Compound  Symmetry  Case  expt.  Functional  Remark  Result
zinc-blende Si0.5Ge0.5  F-43m  point defect Bi(Si), 3.7% Bi-doped  Si0.5Ge0.5 (alloy, amorphous): optical gap = 1.45 eV (film, hydrogenated a-Si,Ge:H, about 50 at.% Ge, glow discharge, Tauc plot)  GFN1-xTB (tight binding)  -  theoretical widest gap near the Fermi level 0.389 eV; theoretical gap between filled and empty levels 0.000 eV
Mn2Sb  P4/nmm  (100) surface, 9.7 Å film  -  PBEsol  not the ground state  density of states within about 0.2 eV of the Fermi level 1.163 states/eV per atom; spin polarisation near the Fermi level 8.60 %; largest spin moment on one atom 3.582 μB
Ni3Sn4  C2/m  (0 0 1) facet, film thickness 14.9 Å  -  PET-OMat-S (machine-learned potential)  -  surface energy 0.8 J/m²
ordered Sn0.25Si0.5Ge0.25O2  P-1  -  -  r2SCAN  -  hole mass (harmonic mean over directions) 1.363 m_e; energy of mixing from SnGe3O8 and SnSi3O8 in the C2/m structure 1.818 meV/atom
ordered Ge0.5SiSn0.5C  I-4m2  point defect P(Sn), 1 out of 5  -  r2SCAN  -  lattice constant a 3.473 Å; lattice constant c 14.84 Å; mean distance from the doped site to its 4 nearest neighbours 1.860 Å; change in volume per atom -3.429 %
Fe5CoPt2Ni2  Pmm2  point defect Cu(Fe) (next to 4 Co, 4 Fe and 4 Pt), 10% Cu-doped  -  PBEsol  -  lattice constant a 2.604 Å; lattice constant b 3.537 Å; lattice constant c 12.94 Å; mean distance from the doped site to its 12 nearest neighbours 2.575 Å; change in volume per atom 0.038 %
ordered TiTa0.5Nb0.5MoSi6  C2  -  -  PBEsol  -  density 6.010 g/cm³; mean distance to the nearest neighbour 2.530 Å; lattice constant a 9.374 Å; lattice constant b 12.99 Å; lattice constant c 4.708 Å; β of the conventional cell 120.0 °
MnCo2Si  -  slab cut parallel to the (110) plane, ≈8 Å thick, Co → Ni substitution at the outermost Co sites  -  PBEsol  -  density of states within about 0.2 eV of the Fermi level 0.532 states/eV per atom; spin polarisation near the Fermi level 21.62 %; largest spin moment on one atom 3.465 μB
NaFeAs  -  slab cut parallel to the (100) plane, thickness t ≈ 14 Å (ordered-cell indices), Pb substitution at the outermost As sites  -  PBE  doubtful: the cells may be in different spin or electronic states, so their differences needn't come from the stated change  work function 3.5 eV
ordered Sn0.5Si0.5O2  Cmmm  -  -  PBE  -  lattice constant a 6.326 Å; lattice constant b 6.503 Å; lattice constant c 2.976 Å; density 5.719 g/cm³; mean distance to the nearest neighbour 1.853 Å; shortest distance between two atoms 1.776 Å
NaGdSSe  R3m  (11-20) facet, film thickness 6.1 Å  -  SevenNet-0 (machine-learned potential)  -  surface energy 0.8 J/m²
hexagonal Ta5Si3  -  point defect Sc(Ta) (8-fold site), 1 out of 20  -  PET-OMat-S (machine-learned potential)  -  substitution energy 0.1 eV
ordered In0.5Ga0.5AlO3  Cm  -  -  LDA  doubtful: it includes the strain energy of another functional's geometry  formation energy -2.6 eV per atom
In2O3  C2/m  (1 1 0) facet, film thickness 6.4 Å  In2O3 (Ia-3): ionisation energy = 8.15 eV  rev-vdW-DF2  -  ionization energy 7.1 eV
ZrPCl  P3m1  freestanding sheet, 3 ML  -  GLLB-SC  -  theoretical band gap 0.8 eV
hexagonal ZnS  -  (10-10) facet, film thickness 6.7 Å  ZnS (cubic, F-43m): electron affinity = 3.9 eV (298 K)  LAK  -  electron affinity 3.3 eV
MnFeCo2B2  Fmm2  -  -  PBE  -  magnetic moment 0.8 μB per atom
TiWSi4  F222  -  -  PBE  -  lattice constant a 4.686 Å; lattice constant b 8.301 Å; lattice constant c 8.568 Å; density 6.857 g/cm³; mean distance to the nearest neighbour 2.516 Å; shortest distance between two atoms 2.491 Å
SnGeO4  P2/c  (001) surface, 7.6 Å film  -  HSE06  -  theoretical band gap 2.3 eV
ordered As2S1.5Se1.5  -  freestanding sheet  -  PBE  doubtful  electron affinity 4.4 eV
AgCuIn2S4  I-4  (1 0 0) facet, film thickness 14.0 Å  -  HSE06  -  electron affinity 3.9 eV
ordered In0.5Al0.5As0.5Sb0.5  R3m  (11-20) facet, film thickness 5.8 Å  -  PBEsol  doubtful: the cell's symmetry or starting geometry may have kept it from a lower structure  density of states within about 0.2 eV of the Fermi level 0.401 states/eV per atom
CsMn2P2  I4/mmm  point defect As(P), 1 out of 10  -  PBE  -  density of states within about 0.4 eV of the Fermi level 0.675 states/eV per atom; spin polarisation near the Fermi level -60.68 %; net spin moment of the cell 18.31 μB; largest spin moment on one atom 1.903 μB
In2SbAs  P-4m2  -  -  PBEsol  -  volume 31 Å³ per atom